Simulation summary

According to r2SCANh, orthorhombic LaAsTe in Pnma has a calculated min. direct gap of 0.59 eV, a calculated band gap including spin-orbit coupling of 0.51 eV, a crystallographic density Dx of 6.56 g/cm³ and a formation energy ΔEcp relative to the most competing phases of -43 meV per atom.